Crystal & Space group & Case & Method & Remark & Surface energy per unit area [J/m²] \\
\hline
CrMnAl2 (110) & P4mm, no. 99 & 6.1 Å thick film & HSEsol & doubtful: it includes the strain energy of another functional's geometry & 2.08 \\